Computed values

Si, defect pair of an arsenic substitutional and a boron substitutional, charge 0, C3v symmetry, local vibrational mode: the highest of 2, 2-fold degenerate
functional: r2SCAN
kinetic energy distribution (KED) fraction for the B atom in the defect: 0.80
squared amplitude of the normalized mass-weighted eigenvector on a Si atom 2.09 Å from the defect B, largest of 3 such values: 0.06
kinetic energy fraction of the mode localized on the 2nd largest contributor of the 3 Si neighbors at 2.09 Å from the defect B: 0.06
3rd highest kinetic energy distribution (KED) fraction among the 3 silicon atoms 2.09 Å from the defect's boron: 0.06